Simulation summary

Crystal & Space group & Case & Functional & Unsigned volume change on fluorine uptake, per atom taken up [Å³] \\
\hline
Ho$_{3}$HgN (holmium mercury nitride) & #63 & - & r2SCAN & 7.0 \\
intermetallic Y$_{4}$MgCu$_{2}$Bi & #140 & element: F & r2SCAN & 5.0 \\